Q: What does r²SCAN give for Pt2BaO6 [P-31m] (remark: may be too low, without LO-TO splitting)?
A: The highest phonon frequency is 654 cm-1.

Task: estimate the r²SCAN result for weberite-type TaSm3O7 [C2221].
Answer: highest phonon frequency 862 cm-1, highest longitudinal phonon frequency at gamma 862 cm-1, mean phonon frequency 318 cm-1, Debye temperature of the mean phonon frequency 610 K, widest phonon gap 60 cm-1 and zero point energy 59.2 meV/atom

Q: What does r2SCAN+U give for Fe2MnF6 [P42/mnm]?
A: The highest phonon frequency is 518 cm-1, the highest longitudinal phonon frequency at gamma is 518 cm-1, the mean phonon frequency is 251 cm-1, the Debye temperature of the mean phonon frequency is 482 K, the widest phonon gap is 0 cm-1 and the zero point energy is 46.7 meV/atom.

Q: What does r²SCAN give for TiRhCa2O6 [P21/c] (remark: may be too low, without LO-TO splitting)?
A: The highest phonon frequency is 770 cm-1.

Q: What does r²SCAN give for RuPdBaO6 [P312] (remark: has imaginary modes; may be too low, without LO-TO splitting)?
A: The highest phonon frequency is 677 cm-1.

Q: What does r2SCAN+rVV10 give for SnSr5Te6 [C2/m]?
A: The highest phonon frequency is 165 cm-1, the highest longitudinal phonon frequency at gamma is 165 cm-1, the mean phonon frequency is 94 cm-1, the Debye temperature of the mean phonon frequency is 180 K, the widest phonon gap is 0 cm-1 and the zero point energy is 17.5 meV/atom.

Task: estimate the r2SCAN+rVV10 result for WZnO4 [C2/c].
Answer: highest phonon frequency 933 cm-1, highest longitudinal phonon frequency at gamma 933 cm-1, mean phonon frequency 385 cm-1, Debye temperature of the mean phonon frequency 738 K, widest phonon gap 76 cm-1 and zero point energy 71.5 meV/atom

Task: estimate the r²SCAN result for ordered Mg2Sn0.5Si0.5 [R-3m] (remark: may be too low, without LO-TO splitting).
Answer: highest phonon frequency 332 cm-1

Q: What does r²SCAN give for Ag2SrP4O12 [P4/nbm]?
A: The highest phonon frequency is 1334 cm-1, the highest longitudinal phonon frequency at gamma is 1332 cm-1, the mean phonon frequency is 473 cm-1, the Debye temperature of the mean phonon frequency is 908 K, the widest phonon gap is 82 cm-1 and the zero point energy is 88.0 meV/atom.

Q: What does r²SCAN give for α-Zn3P2O8?
A: The highest phonon frequency is 1185 cm-1, the highest longitudinal phonon frequency at gamma is 1185 cm-1, the mean phonon frequency is 461 cm-1, the Debye temperature of the mean phonon frequency is 884 K, the widest phonon gap is 259 cm-1 and the zero point energy is 85.7 meV/atom.

Task: estimate the r²SCAN result for SrZnO2 [P3121].
Answer: highest phonon frequency 646 cm-1, highest longitudinal phonon frequency at gamma 645 cm-1, mean phonon frequency 267 cm-1, Debye temperature of the mean phonon frequency 512 K, widest phonon gap 119 cm-1 and zero point energy 49.7 meV/atom

Task: estimate the r2SCAN+rVV10 result for PtS2 [Pbca] (remark: has imaginary modes).
Answer: highest phonon frequency 464 cm-1

Q: What does r2SCAN+rVV10 give for In2Mg3F8 [C2/m]?
A: The highest phonon frequency is 579 cm-1, the highest longitudinal phonon frequency at gamma is 578 cm-1, the mean phonon frequency is 272 cm-1, the Debye temperature of the mean phonon frequency is 521 K, the widest phonon gap is 0 cm-1 and the zero point energy is 50.5 meV/atom.

Q: What does r2SCAN+U give for MnTe6O13 [R-3]?
A: The highest phonon frequency is 795 cm-1, the highest longitudinal phonon frequency at gamma is 791 cm-1, the mean phonon frequency is 322 cm-1, the Debye temperature of the mean phonon frequency is 618 K, the widest phonon gap is 51 cm-1 and the zero point energy is 59.9 meV/atom.

Task: estimate the r2SCAN+rVV10 result for Ca2Ba2As2O [I4/mmm].
Answer: highest phonon frequency 412 cm-1, highest longitudinal phonon frequency at gamma 375 cm-1, mean phonon frequency 160 cm-1, Debye temperature of the mean phonon frequency 307 K, widest phonon gap 0 cm-1 and zero point energy 29.7 meV/atom

Q: What does r2SCAN+rVV10 give for ordered Ba0.25Sr0.25Ca0.5Se [P2/m]?
A: The highest phonon frequency is 249 cm-1, the highest longitudinal phonon frequency at gamma is 249 cm-1, the mean phonon frequency is 129 cm-1, the Debye temperature of the mean phonon frequency is 248 K, the widest phonon gap is 0 cm-1 and the zero point energy is 24.1 meV/atom.

Task: estimate the r²SCAN result for Sc2P3N7 [P-421m].
Answer: highest phonon frequency 1194 cm-1, highest longitudinal phonon frequency at gamma 1186 cm-1, mean phonon frequency 559 cm-1, Debye temperature of the mean phonon frequency 1073 K, widest phonon gap 81 cm-1 and zero point energy 104.0 meV/atom

Q: What does r²SCAN give for WLa6O12 [R-3]?
A: The highest phonon frequency is 761 cm-1, the mean phonon frequency is 286 cm-1, the Debye temperature of the mean phonon frequency is 549 K, the widest phonon gap is 121 cm-1, the zero point energy is 53.3 meV/atom and the isochoric specific heat at 298 K is 0.326 J/(g K).

Task: estimate the r2SCAN+rVV10 result for ordered Hg0.2Cd0.8Se [R3m].
Answer: highest phonon frequency 203 cm-1, highest longitudinal phonon frequency at gamma 202 cm-1, mean phonon frequency 119 cm-1, Debye temperature of the mean phonon frequency 228 K, widest phonon gap 0 cm-1 and zero point energy 22.1 meV/atom

Q: What does r²SCAN give for double perovskite RuHoSr2O6?
A: The highest phonon frequency is 767 cm-1, the mean phonon frequency is 304 cm-1, the Debye temperature of the mean phonon frequency is 583 K, the widest phonon gap is 107 cm-1, the zero point energy is 56.5 meV/atom and the isochoric specific heat at 298 K is 0.378 J/(g K).

Task: estimate the r2SCAN+rVV10 result for C20H20MnN2O8 [P-1].
Answer: highest phonon frequency 3507 cm-1, highest longitudinal phonon frequency at gamma 3504 cm-1, mean phonon frequency 1105 cm-1, Debye temperature of the mean phonon frequency 2119 K, widest phonon gap 1352 cm-1 and zero point energy 205.5 meV/atom

Task: estimate the r2SCAN+rVV10 result for ordered In0.5Ga0.5Se0.5S0.5 [P-3m1].
Answer: highest phonon frequency 328 cm-1, mean phonon frequency 172 cm-1, Debye temperature of the mean phonon frequency 330 K, widest phonon gap 36 cm-1, zero point energy 32.0 meV/atom and isochoric specific heat at 298 K 0.314 J/(g K)

Task: estimate the r2SCAN+rVV10 result for ScAgP2S6 [P-31c].
Answer: highest phonon frequency 603 cm-1, highest longitudinal phonon frequency at gamma 599 cm-1, mean phonon frequency 256 cm-1, Debye temperature of the mean phonon frequency 491 K, widest phonon gap 111 cm-1 and zero point energy 47.6 meV/atom

Task: estimate the r²SCAN result for stannite-type SnHgCu2Se4 (remark: may be too low, without LO-TO splitting).
Answer: highest phonon frequency 234 cm-1